Calculated properties

At the r²SCAN level, MnPdAu in Cm shows a modulus of rigidity of 47.7 GPa, an elastic modulus (E) of 129 GPa, a Poisson ratio of 0.35, a mass density of 12.6 g/cm³, a bulk modulus of 142 GPa and a universal anisotropy index A^U of 1.6. At the r²SCAN level, Mo3Np2Si4 in P21/c shows a modulus of rigidity of 93.6 GPa, an elastic modulus (E) of 234 GPa, a Poisson ratio of 0.25, a mass density of 9.49 g/cm³, a bulk modulus of 157 GPa and a universal anisotropy index A^U of 0.06. According to r²SCAN, Ge2PdRhY in P4/nmm has a modulus of rigidity of 41.5 GPa, an elastic modulus (E) of 113 GPa, a Poisson ratio of 0.36, a mass density of 8.24 g/cm³, a bulk modulus of 139 GPa and a universal anisotropy index A^U of 0.48. According to r²SCAN, V4Mo3Rh in Pmmm has a modulus of rigidity of 90.5 GPa, an elastic modulus (E) of 241 GPa, a Poisson ratio of 0.33, a mass density of 8.76 g/cm³, a bulk modulus of 241 GPa and a universal anisotropy index A^U of 0.50.